Q: What does PBE0-D3(BJ)/SMD//B3LYP-D4 with 12 explicit outer waters give for the aqueous half-reaction [Co(NH3)(H2O)5]³⁺ + e⁻ ⇌ [Co(NH3)(H2O)5]²⁺ (remark: the method's mean absolute error on like measurements is 0.19 V)?
A: The standard reduction potential vs SHE is 1.85 V.

Q: What does ωB97M-V/C-PCM//B3LYP-D4 with no outer waters and a literature proton hydration energy give for the aqueous half-reaction [Ir(OH)4(H2O)2] + e⁻ ⇌ [Ir(OH)4(H2O)2]⁻ (remark: the same calculation in ωB97M-V/SMD missed its lab check)?
A: The standard reduction potential vs SHE is 0.02 V.

Q: What does PBE0-D3(BJ)/SMD//B3LYP-D4 with no outer waters and a literature proton hydration energy give for the aqueous half-reaction [Fe(C2H3O2)(H2O)5]²⁺ + e⁻ ⇌ [Fe(C2H3O2)(H2O)5]⁺ (ligand, in any protonation state: acetate) (remark: the same calculation in ωB97M-V/SMD missed its lab check; the method's mean absolute error on like measurements is 0.38 V)?
A: The standard reduction potential vs SHE is 1.14 V.

Q: What does PBE0-D3(BJ)/SMD//B3LYP-D4 with 12 explicit outer waters give for the aqueous half-reaction [VO2Cl(OH)]⁻ + H2O + e⁻ ⇌ [VOCl(OH)3]²⁻ (remark: the method's mean absolute error on like measurements is 0.19 V)?
A: The standard reduction potential vs SHE is 0.10 V.

Q: What does PBE0-D3(BJ)/SMD//B3LYP-D4 with no outer waters give for the aqueous half-reaction [MoO2(H2O)4]²⁺ + H⁺ + e⁻ ⇌ [MoO(OH)(H2O)4]²⁺ (remark: the same calculation in ωB97M-V/SMD missed its lab check; the method's mean absolute error on like measurements is 0.38 V)?
A: The standard reduction potential vs SHE is 0.60 V.

Task: estimate the ωB97M-V/C-PCM//B3LYP-D4 with no outer waters and a literature proton hydration energy result for the aqueous half-reaction [MoCl(OH)3(H2O)2] + e⁻ ⇌ [MoCl(OH)3(H2O)2]⁻ (remark: the same calculation in ωB97M-V/SMD missed its lab check; a structure keeps a stray imaginary mode).
Answer: standard reduction potential vs SHE -0.85 V

Task: estimate the r²SCAN-D4/SMD//B3LYP-D4 with no outer waters result for the aqueous half-reaction [MoO2Cl2(OH)]²⁻ + H2O + H⁺ + e⁻ ⇌ [MoCl2(OH)4]²⁻ (remark: the same calculation in ωB97M-V/SMD missed its lab check; the method's mean absolute error on like measurements is 0.26 V).
Answer: standard reduction potential vs SHE -0.47 V

Q: What does LC-ωPBE-D3(BJ)/SMD//B3LYP-D4 with no outer waters and a literature proton hydration energy give for the aqueous half-reaction [Co(NH3)5(H2O)]³⁺ + e⁻ ⇌ [Co(NH3)5(H2O)]²⁺ (remark: the same calculation in ωB97M-V/SMD missed its lab check; the method's mean absolute error on like measurements is 0.44 V)?
A: The standard reduction potential vs SHE is 0.63 V.

Task: estimate the LC-ωPBE-D3(BJ)/SMD//B3LYP-D4 with no outer waters and a literature proton hydration energy result for the aqueous half-reaction [VO(H2O)5]²⁺ + e⁻ ⇌ [V(OH)2(H2O)4]⁺ (remark: the same calculation in ωB97M-V/SMD missed its lab check; the method's mean absolute error on like measurements is 0.44 V).
Answer: standard reduction potential vs SHE 0.49 V

Task: estimate the LC-ωPBE-D3(BJ)/SMD//B3LYP-D4 with no outer waters and a literature proton hydration energy result for the half-reaction [MnCl₂(H₂O)₄]⁺(aq) + e⁻ → [MnCl₂(H₂O)₄](aq) (remark: the same calculation in ωB97M-V/SMD missed its lab check; the method's mean absolute error on like measurements is 0.44 V).
Answer: standard reduction potential vs SHE 1.57 V

Q: What does r²SCAN-D4/SMD//B3LYP-D4 with 12 explicit outer waters give for the aqueous half-reaction [MoO2F4]²⁻ + e⁻ ⇌ [MoO2F4]³⁻ (remark: the method's mean absolute error on like measurements is 0.30 V)?
A: The standard reduction potential vs SHE is -0.71 V.

Task: estimate the ωB97M-V/SMD//B3LYP-D4 with 12 explicit outer waters result for the aqueous half-reaction [Ir(NH3)3(H2O)3]⁴⁺ + e⁻ ⇌ [Ir(NH3)3(H2O)3]³⁺ (remark: the method's mean absolute error on like measurements is 0.19 V; a ligand is largely a radical, so the oxidation state is only formal).
Answer: standard reduction potential vs SHE 3.44 V

Q: What does PBE0-D3(BJ)/SMD//B3LYP-D4 with 12 explicit outer waters give for the aqueous half-reaction [MoOCl2(H2O)3] + H⁺ + e⁻ ⇌ [MoCl2(OH)(H2O)3] (remark: the method's mean absolute error on like measurements is 0.19 V)?
A: The standard reduction potential vs SHE is 0.35 V.

Q: What does ωB97M-V/SMD//B3LYP-D4 with no outer waters and a literature proton hydration energy give for the aqueous half-reaction [RuF2(H2O)4]²⁺ + e⁻ ⇌ [RuF2(H2O)4]⁺ (remark: this method missed its lab check; the method's mean absolute error on like measurements is 0.49 V)?
A: The standard reduction potential vs SHE is 1.99 V.

Task: estimate the PBE0-D3(BJ)/SMD//B3LYP-D4 with no outer waters and a literature proton hydration energy result for the aqueous half-reaction [Ce(H2O)9]⁴⁺ + e⁻ ⇌ [Ce(H2O)8]³⁺ + H2O (remark: the same calculation in ωB97M-V/SMD missed its lab check; the method's mean absolute error on like measurements is 0.38 V).
Answer: standard reduction potential vs SHE 2.85 V

Task: estimate the r²SCAN-D4/SMD//B3LYP-D4 with no outer waters result for the half-reaction [Au(OH)₄]⁻(aq) + 2 H⁺(aq) + 2 e⁻ → [Au(OH)₂]⁻(aq) + 2 H₂O (remark: the same calculation in ωB97M-V/SMD missed its lab check; the method's mean absolute error on like measurements is 0.26 V).
Answer: standard reduction potential vs SHE 0.93 V